derived from G0W0 from r2SCAN predicts that In3LiP2S2 [No. 115] (start: r²SCAN) has a calculated abs(E_g(G0W0) − 2.3 eV) of 0.20 eV.
r2SCAN+rVV10 predicts that ordered In2Te0.5Se2.5 [No. 1] has an effective mass of electrons of 0.16 m_e.